First-principles data

Mn4Ru8SbAs3 [Pm-3m, No. 221], uniaxial strain ε = -2.25% along [001] by vdW-DF => net moment 1.00 μB/atom
PtFe4Ni3 [C2, No. 5], uniaxial strain ε = +4.5% along [100] by r²SCAN => net moment 1.75 μB/atom
WFeCo4Al2 [R-3m, No. 166] by AM05 => net moment 0.86 μB/atom
CoPd3 [R-3m, No. 166] by GGA-PBEsol => net moment 0.72 μB/atom; vs observed: CoPd3 (phase not stated): saturation moment per atom = 0.84 μB
Mg4VO5 [I4/m], spins parallel by r²SCAN-L => net moment 0.30 μB/atom
CrFe5Al2 [I4/mmm, No. 139], uniaxial strain ε = +1.2% along [001] by MS1 => net moment 0.55 μB/atom
RbK2CoF5 [P4/mbm, No. 127] by PBE+U => net moment 0.33 μB/atom
MnAu6Li [C2/m, No. 12] by LDA+SOC => net moment 0.53 μB/atom
Cs2RbFeF6 [I4/m, No. 87], FM ordering by HSE => net moment 0.50 μB/atom
BaIrPtO6 [P312, No. 149], +1% biaxial strain parallel to (0001), zero out-of-plane strain by r²SCAN+SOC => net moment 0.29 μB/atom
Fe3Pd2Ni [Imma, No. 74], biaxially strained by +1.6% in the (001) plane by r²SCAN => net moment 1.75 μB/atom
CsRb2MnO4 [I-4], on the lattice of CsRb2ReO4 by PBEsol+U => net moment 0.25 μB/atom